Calculated properties

compound; symmetry; system; functional; remark; result
gas-phase DI channel e⁻ + C2F → 2e⁻ + CF⁺ + C; -; parent molecule: fluoroethynyl radical; PBE0-D3(BJ)//ωB97X-D3(BJ); not checked against measurements; thermochemical onset at 0 K 14.84 eV
diamond (carbon); -; substitutional silver dopant, neutral charge state, spin moment 3 μ_B, defect density 1×10²⁰ cm⁻³; PBEsol (partly with r2SCAN force constants) + T-matrix and Boltzmann transport; "the same calculation in r2SCAN missed its lab check; leaves out scattering by the defect's spin or reorientation; from a small supercell, whose images affect the defect strongly"; "average defect scattering rate of 4 THz phonons from mass contrast alone 5.0 ns⁻¹; average defect scattering rate of 6 THz phonons from mass contrast alone 79 ns⁻¹; average defect scattering rate of 8 THz phonons from mass contrast alone 860 ns⁻¹; average defect scattering rate of 12 THz phonons from mass contrast alone 110 ns⁻¹; average defect scattering rate of 16 THz phonons from mass contrast alone 61 ns⁻¹; average defect scattering rate of 24 THz phonons from mass contrast alone 80 ns⁻¹"
H-terminated Si(100)-(2×1), one H per surface dimer atom; -; reaction Si-H* + AsH3 → Si-AsH2* + H2, 1.18 nm² supercell; optB88-vdW//r2SCAN+rVV10; not checked against measurements; "reaction energy before product desorption, relative to the separated reactants -0.52 eV; E(separated products) − E(separated reactants) -0.48 eV; energy of desorption of the volatile product 0.04 eV"
silicon dangling bond backed by one germanium, one oxygen and one silicon atom near the interface of HfO2/SiO2 on Si0.5Ge0.5(001) strained to the silicon lattice; -; 0.6 Å deep in Si0.5Ge0.5, from interface 1 at its top (001) face bordering SiO2; DFT-HSE06; "one site in one model; one charge is only metastable; this method failed its lab check on Si and SiC"; "ε_vert(0→-1) − E_VBM(Si0.5Ge0.5) 1.16 eV; lattice relaxation energy following the vertical 0 → -1 transition 0.33 eV; ε_vert(-1→0) − E_VBM(Si0.5Ge0.5) 0.35 eV; lattice relaxation energy following the vertical -1 → 0 transition 0.48 eV; mass-weighted atomic displacement on charge capture or emission, ΔQ (0/-1) 2.9 amu^½ Å"
hexagonal tantalum nitride; P-6m2, No. 187; free-standing 0.72 nm thick (0001) film, thickness 5 atomic layers, two Ta-terminated surfaces, plus an ordered top-side O adlayer, areal density 6.7 at./nm²; DFT-r2SCAN; a slightly lower magnetic state may exist; N(E_F) per atom of the conductor 0.526 states/(eV atom)
tetragonal molybdenum disilicide; I4/mmm, No. 139; free-standing 1.13 nm thick (110) film, 5 layers of atoms, upper face decorated with ordered oxygen adatoms (5.6 nm⁻²), J ∥ [1-1-1], T = 300 K; PBEsol on rescaled r2SCAN geometries; not checked against measurements; "Sharvin conductance per unit width with E_F shifted by -0.2 eV 4.16 G₀/nm; Sharvin conductance per unit width with E_F shifted by -0.1 eV 3.27 G₀/nm; Sharvin conductance per unit width with E_F shifted by +0.1 eV 5.65 G₀/nm; Sharvin conductance per unit width with E_F shifted by +0.2 eV 6.13 G₀/nm"
initially clean NiAl(110) after adsorption of 1.1 Cl atoms per nm²; -; reaction 1/2 Cl2(g) → Cl(surface), 0.92 nm² surface cell; r2SCAN+rVV10; this method missed its lab check; average reaction energy from zero to this coverage -2.10 eV
orthorhombic titanium disilicide; Cmcm, No. 63; -; DFT-r2SCAN; not checked against measurements; "energy of formation of a Schottky defect per formula unit in the dilute limit 2.70 eV; exchange antisite (A_B + B_A) formation energy, defects far apart 5.07 eV; E_f(V_Ti + Ti_i) at infinite separation 6.81 eV; E_f(V_Si + Si_i) at infinite separation 5.16 eV"
amorphous In-Zn oxide (In:Zn = 1:5); -; "O atom (bonded to 2 In and 2 Zn; to 2 In and 3 Zn without the defect; 2.44 Å from the defect) at an O vacancy (charge +2; the missing O was bonded to 3 In; nearest metals In at 2.1 Å, In at 2.3 Å, In at 2.9 Å, Zn at 2.9 Å and Zn at 3.1 Å)"; HSE06 on r2SCAN geometries; "such values missed their lab check; a learned potential made the glass; includes a lasting rearrangement of the glass"; ¹⁷O NMR quadrupolar coupling parameter C_Q -1.20 MHz
pre-reaction complex of the gas-phase protolysis SnCl2 + CH3OH → Sn(CH3O)Cl + HCl; -; singlet state; ωB97M-V//ωB97X-D3(BJ); not checked against measurements; ΔH(298 K) relative to separated reactants -74.0 kJ mol⁻¹
the aqueous cleavage of the Si-O bond of SiH3-OH by HF; -; 3 further explicit waters, etchant at 1 mol/L, associative path; LC-ωPBE-D3(BJ)/SMD//B3LYP-D4; "this method missed its lab check; the change with temperature is unreliable"; log10 of the Eyring rate constant per bond (s⁻¹) at 80 °C and 1 M etchant 3.7
tetragonal (P42/nmc) HfO2 with Ca on 3.12% of the cation sites and compensating vacancies on 1.56% of the O sites; -; clamped to the polar phase's (111) plane at 0% biaxial strain, in its own lowest orientation, one quasi-random Hf31CaO63 cell; r2SCAN+rVV10; "not checked against measurements; the tetragonal cell is distorted, and is tetragonal only on average"; "shortest axis of the pseudocubic unit cell 5.065 Å; intermediate pseudo-cubic cell parameter 5.079 Å; longest cell edge in the pseudocubic setting 5.165 Å"
gaseous YCp2⁻; -; singlet, anion of: bis(cyclopentadienyl)yttrium; PBE0-D3(BJ)//ωB97X-D3(BJ); -; triplet energy relative to the singlet (without ZPE) 0.04 eV
orthorhombic NaSi6; Cmcm, No. 63; r2SCAN-relaxed structure, a < b < c; r2SCAN + Boltzmann transport with a constant mean free path; "this method missed its lab check; so anisotropic that a polycrystal's value can lie far from the mean"; "apparent carrier concentration from the magnitude of the mean Hall coefficient at 295 K 1.02 ×10²² cm⁻³; carrier Hall mobility normalised to a mean free path of 1 nm at 295 K 2.66 cm2/V·s"
atomic O adsorbed on GaAs(100)-(2×2), ending in As dimers with one H each; -; adsorbate density 0.78 nm^-2; r2SCAN+rVV10; "at best metastable, as a reacted form is lower in r2SCAN+rVV10; a bond of the surface opens"; "Bader charge on the adsorbate (net, positive for electron loss) -1.24 e; shift in the local vacuum level above the surface upon adsorption 0.02 eV; modulus of the adsorbate's Hirshfeld-projected spin magnetic moment 0.00 μB"
amorphous InGaZnO4 of low density (5.24 g/cm³); -; O atom (bonded to 1 In, 1 Ga and 1 Zn at 1.80 to 2.17 Å) (the higher in coupling of 2 such), defect-free, quenched sample 6; LAK on r2SCAN geometries; "such values missed their lab check; a learned potential made the glass"; ¹⁷O NMR quadrupolar coupling parameter C_Q 5.02 MHz
one Mn atom on substrate-free monolayer 1H-WSe2 with an isolated O_Se point defect in the top Se sublayer; -; adsorbed from above, 81-atom sheet supercell; r2SCAN+rVV10; -; "E_HOMO − E_vac (atom side) -3.92 eV; energy of the lowest unoccupied state referenced to the atom-side vacuum level -3.70 eV"
the reaction N2H4* + F* → NH2NH* + HF* on Mo/N-terminated β-Mo2N(001); -; -; rev-vdW-DF2; "this method missed its lab check; a lower minimum lies just before the saddle"; activation energy relative to the separately adsorbed reactants 1.05 eV
C15 LaPt2; -; r2SCAN-relaxed structure; LAK; -; ρ₀λ product (constant mean free path approximation) 25.3 ×10⁻¹⁶ Ω m²
R3m InGaZnO4 with Ge substituted for 6.25% of the Zn atoms (7.7×10²⁰ cm⁻³); -; gallium and zinc occupying different crystal layers, neutral dopant superlattice, r2SCAN cell parameters of the undoped host, SOC excluded; DFT-r2SCAN; the same calculation in HSE06 missed its lab check; "band-filling shift of the absorption edge for as many electrons in the rigid bands of the dopant-free host 1.439 eV; Drude effective mass of the dopant-free host with as many conduction electrons, modelled with rigid bands 0.498 m₀; unscreened plasmon energy of the undoped host at matched electron density in the rigid-band approximation (RBA) 2.06 eV"
m-hafnium oxide; -; interstitial boron atom, charge +2, spin 1/2, about C1 symmetry, nucleus: O with 4 Hf at 2.11 to 2.26 Å, 3.01 Å from the atom with the most spin; DFT-HSE06; this charge is never the stable one; "¹⁷O HFC principal value A_ii (lowest in magnitude) -9.37 MHz; intermediate-magnitude principal value of the ¹⁷O hyperfine tensor -9.44 MHz; principal component of A(¹⁷O) with the largest absolute value -29.4 MHz; core correction A_1c to the ¹⁷O Fermi-contact hyperfine coupling 5.18 MHz"
rhombohedral lanthanum aluminate; -; interstitial hydrogen (H(i)) diffusion, path: the lowest for long-range travel, charge +1; DFT-r2SCAN; "an unconfirmed saddle; not checked against measurements"; migration energy 0.22 eV
dissociative ionization of gaseous OF by electron impact to give O + F⁺ + 2 e⁻; -; -; CCSD(T)//ωB97X-D3(BJ); not checked against measurements; thermochemical onset at 0 K 19.45 eV
4H-silicon carbide; -; defect pair of a carbon vacancy and a silicon vacancy, 4H polytype, charge 0, spin 1, on the hexagonal site of Si and the quasi-cubic site of C, about Cs symmetry, nucleus: Si with 4 C at 1.83 to 1.90 Å, 1.83 Å from the atom with the most spin; r2SCAN on HSE06 geometries; the ground state is unsure; ∫(ρ↑ − ρ↓) dV over the atom's Voronoi cell 0.012 electrons
non-crystalline Al2O3 carrying 7.2 OH per nm² of surface; -; C atom (bonded to 2 H, O and C) of intact adsorbed EtOH, 0.90 nm⁻² coverage; PBEsol ΔSCF on r2SCAN+rVV10 geometries; "one small patch, and a learned potential made the glass; the surface is metastable, as it has a lower form"; C 1s core ionization energy (relative to the vacuum level of the surface with no adsorbate, calibrated using one experimental peak) 292.55 eV
wurtzite AlN with Y on 16.7% of the cation sites; -; (0001) film at -1% biaxial strain, one quasi-random Al40Y8N48 cell, uniform polarization reversal through the layered hexagonal structure; HSE06 on r2SCAN+rVV10 geometries; not checked against measurements; polarization switching barrier 456.6 meV per formula unit
layered hexagonal (held flat) AlN with Zn on 4.17% of the cation sites and V on 2.08% of the cation sites; -; stress-free, one quasi-random Al45Zn2VN48 cell; r2SCAN+rVV10; -; "mean atomic charge of Al from Bader analysis 2.53 e; mean atomic charge of Zn from Bader analysis 1.16 e; mean atomic charge of V from Bader analysis 2.03 e; mean atomic charge of N from Bader analysis -2.46 e"
clean (111) surface of copper; -; "tetrakis(dimethylamido)hafnium adsorbed on a full inhibitor layer of ethanethiol (bound by EtSH → C2H5S* + ½ H2; 6.1 per nm²), less one molecule per cell,, 1.48 nm² supercell"; transition-state theory on r2SCAN+rVV10; "not checked against measurements; with estimated vibrations"; "Arrhenius E_a for molecular desorption at 250 °C 0.67 eV; log10(ν_des / s⁻¹) for desorption of the intact molecule at 250 °C 19.1; log10 of the first-order rate constant for molecular desorption in s⁻¹ at 150 °C 11.1; log10 of the first-order rate constant for molecular desorption in s⁻¹ at 250 °C 12.7"
Sb-substituted ZnO (P63mc, Zn-site dopant fraction 2.08%, dopant density 8.8×10²⁰ cm⁻³); -; periodically repeated neutral impurity with 3m point symmetry, at the pure host's r2SCAN lattice constants, SOC not included; DFT-r2SCAN; "the same calculation in HSE06 missed its lab check; another form is close in energy, and other methods may prefer it"; "optical effective mass along the c axis (undoped host, rigid bands, same electron concentration) 0.425 m₀; Drude effective mass transverse to the c axis of the dopant-free host with the same number of electrons in rigid bands 0.444 m₀"
the gas-phase ion-pair formation e⁻ + Ir(MeCp)(cod) → Ir(MeCp)⁻ + cod⁺ + e⁻; -; cod: 1,5-cyclooctadiene; r2SCAN-D4//ωB97X-D3(BJ); not checked against measurements; thermochemical onset at 0 K 12.36 eV
the aqueous reaction HF + SiH(OH)2(NHSiH3) → SiH3(NH2) + SiHF(OH)2; -; undissociated molecules at 1 mol/L in pure water, no explicit solvent; ωB97M-V/SMD//B3LYP-D4; "checked against only a few measurements; the continuum hydrates HF too weakly"; "G(products) − G(reactants) at 25 °C -73.5 kJ mol⁻¹; electronic energy of reaction -65.8 kJ mol⁻¹"
wurtzite-structure GaN containing 8.33 at.% zinc and 8.33 at.% zirconium relative to total cations; -; (0001) film, equibiaxial strain 0%, one SQS realization, cell contents Ga40Zn4Zr4N48; DFT (LDA); not checked against measurements; k_t² 3.9 %